{"formula": "(100) monoclinic W-Mo compound W5Mo4 surface", "sg": "C2/m", "case": "t_film = 4.7 Å", "xc": "r2SCAN", "electronic density of states near the Fermi level (within about 0.2 eV) [states/eV per atom]": 1.173}